Calculations on cubic Ag (Fm-3m, #225) (pure shear stress on the (111) plane in the [11-2] direction) with r2SCAN meta-GGA yield a minimum Ag–Ag distance at maximum stress among atoms that are neighbors in the unstrained crystal of 2.85 Å and a longest Ag–Ag bond length at peak stress (bonds as defined in the unstrained crystal) of 3.09 Å.
With r2SCAN meta-GGA, we obtain for Ag at the Σ3 (112)[1-10] symmetric tilt grain boundary (coherent twin) in bcc Mo (substituting for Mo, 8.22 solute atoms per nm²) (remark: the solute changed the boundary's structure) a closest Ag-Ag approach of 2.73 Å, a minimum Ag-Mo distance of 2.76 Å, a QTAIM (Bader) atomic charge of the Ag solute of -0.46 e and a solute-induced expansion normal to the boundary (relative to the clean boundary) of 0.15 Å.